First-principles data

Fm-3m NiSi2(111) on Fm-3m RbBr(100) was studied in r2SCAN+rVV10, where its minimum distance across the interface d_min equals 3.38 Å and its interfacial dipole shift equals 0.72 eV.

Within r2SCAN+rVV10, C2/c Cu6Sn5(001) on F-43m AlSb(110) is found to have a minimum distance across the interface d_min of 2.50 Å and an interfacial dipole shift of -0.12 eV.

a TiRe(110) [Pm3̄m]/Ca₂Ge(100) [Pnma] stack was studied in r2SCAN+rVV10, where its minimum distance across the interface d_min equals 2.57 Å and its interfacial dipole shift equals 2.79 eV.

a Pt(100) [Fm3̄m]/PdS(001) [P4₂/m] stack was studied in r2SCAN+rVV10, where its minimum distance across the interface d_min equals 2.24 Å and its interfacial dipole shift equals 0.48 eV.

Within r2SCAN+rVV10, Fm-3m Ir(111) on Immm Li2PdO2(001) is found to have a minimum distance across the interface d_min of 2.41 Å and an interfacial dipole shift of 2.13 eV.

a WC(101̄0) [P6̄m2]/In₂O₃(110) [Ia3̄] stack was studied in r2SCAN+rVV10, where its minimum distance across the interface d_min equals 1.38 Å and its interfacial dipole shift equals 1.29 eV.

Fm-3m TiC(100) on Ia-3 In2O3(100) was studied in r2SCAN+rVV10, where its minimum distance across the interface d_min equals 1.36 Å.

a Rh₂P(110) [Fm3̄m]/InGaSb₂(100) [P4̄m2] [zincblende (110)] stack was studied in r2SCAN+rVV10, where its minimum distance across the interface d_min equals 2.57 Å and its interfacial dipole shift equals 0.52 eV.

a TiRu(100) [Pm3̄m]/LiNbO₃(112̄0) [R3c] stack was studied in r2SCAN+rVV10, where its minimum distance across the interface d_min equals 1.82 Å and its interfacial dipole shift equals 0.40 eV.

Within r2SCAN+rVV10, a TaSb₂(101̄) [C2/m]/GaP(100) [F4̄3m] stack is found to have a minimum distance across the interface d_min of 2.44 Å and an interfacial dipole shift of -0.99 eV.

Within r2SCAN+rVV10, a Ba₃SnO(100) [Pm3̄m]/PbZrO₃(001) [Pbam] stack is found to have a minimum distance across the interface d_min of 2.04 Å and an interfacial dipole shift of 0.13 eV.

a BaAg₅(101̄0) [P6/mmm]/KLaS₂(101̄4) [R3̄m] stack was studied in r2SCAN+rVV10, where its minimum distance across the interface d_min equals 2.51 Å and its interfacial dipole shift equals 1.00 eV.

Within r2SCAN+rVV10, a SrRuO₃(010) [Pnma]/C(100) [Fd3̄m] stack is found to have a minimum distance across the interface d_min of 1.35 Å.

Within r2SCAN+rVV10, a VIr₃(110) [Pm3̄m]/RbErO₂(101̄4) [R3̄m] stack is found to have a minimum distance across the interface d_min of 2.11 Å and an interfacial dipole shift of 3.62 eV.

Pm-3n V3Si(100) on P-421m BaS3(001) was studied in r2SCAN+rVV10, where its minimum distance across the interface d_min equals 2.30 Å and its interfacial dipole shift equals -0.65 eV.

Within r2SCAN+rVV10, Pm-3m TmTl(110) on Pm-3m RbCaF3(110) is found to have a minimum distance across the interface d_min of 2.12 Å and an interfacial dipole shift of 1.87 eV.

P-62m Pd2Ge(10-10) on P-3m1 SrMg2N2(10-11) was studied in r2SCAN+rVV10, where its minimum distance across the interface d_min equals 1.93 Å and its interfacial dipole shift equals 2.40 eV.

Within r2SCAN+rVV10, a Ni₃P(101) [I4̄]/Ba₂TiSi₂O₈(100) [P4bm] stack is found to have a minimum distance across the interface d_min of 1.88 Å and an interfacial dipole shift of 1.42 eV.

a Pd₄Se(100) [P4̄2₁c]/MgAs₄(101) [P4₁2₁2] stack was studied in r2SCAN+rVV10, where its minimum distance across the interface d_min equals 2.37 Å and its interfacial dipole shift equals 0.70 eV.

a TiRu(100) [Pm3̄m]/PbF₄(001) [I4/mmm] stack was studied in r2SCAN+rVV10, where its minimum distance across the interface d_min equals 1.94 Å and its interfacial dipole shift equals -4.27 eV.

Within r2SCAN+rVV10, a Ti₄O₅(101) [I4/m]/K₂Se₃(110) [Cmc2₁] stack is found to have a minimum distance across the interface d_min of 2.41 Å and an interfacial dipole shift of -0.84 eV.

Within r2SCAN+rVV10, a PtCoO₂(011̄2) [R3̄m]/SiC(110) [F4̄3m] stack is found to have a minimum distance across the interface d_min of 1.72 Å and an interfacial dipole shift of -0.06 eV.

a GdSb(100) [Fm3̄m]/MgSe₂(100) [Pa3̄] stack was studied in r2SCAN+rVV10, where its minimum distance across the interface d_min equals 2.87 Å and its interfacial dipole shift equals -0.52 eV.

Within r2SCAN+rVV10, an InTe(100) [Fm3̄m]/Ca₄Sb₂O(001) [I4/mmm] stack is found to have a minimum distance across the interface d_min of 2.95 Å and an interfacial dipole shift of 0.84 eV.

a Ti₅Si₄(001) [P4₁2₁2]/K₂PdCl₄(001) [P4/mmm] stack was studied in r2SCAN+rVV10, where its minimum distance across the interface d_min equals 2.34 Å and its interfacial dipole shift equals 1.36 eV.

Within r2SCAN+rVV10, a CuAl₂(211) [I4/mcm]/CuPN₂(110) [I4̄2d] stack is found to have a minimum distance across the interface d_min of 1.84 Å and an interfacial dipole shift of -1.03 eV.

Within r2SCAN+rVV10, a NbTe₂(201̄) [C2/m]/GaSe(0001) [P6₃/mmc] stack is found to have a minimum distance across the interface d_min of 3.78 Å and an interfacial dipole shift of 0.33 eV.

Within r2SCAN+rVV10, a NdSb(100) [Fm3̄m]/AlInN₂(010) [Pmc2₁] [wurtzite (10-10)] stack is found to have a minimum distance across the interface d_min of 2.17 Å and an interfacial dipole shift of -0.21 eV.

an IrO₂(100) [P4₂/mnm]/CeO₂(110) [Fm3̄m] stack was studied in r2SCAN+rVV10, where its minimum distance across the interface d_min equals 1.90 Å and its interfacial dipole shift equals 2.43 eV.

Fm-3m ScS(100) on I4/mmm SrO2(001) was studied in r2SCAN+rVV10, where its minimum distance across the interface d_min equals 2.00 Å and its interfacial dipole shift equals 0.52 eV.

a Co₂MnAl(111) [Fm3̄m]/ThO₂(111) [Fm3̄m] stack was studied in r2SCAN+rVV10, where its minimum distance across the interface d_min equals 1.85 Å and its interfacial dipole shift equals 1.30 eV.

a TaSb₂(101̄) [C2/m]/BeS(110) [F4̄3m] stack was studied in r2SCAN+rVV10, where its minimum distance across the interface d_min equals 3.11 Å and its interfacial dipole shift equals -0.07 eV.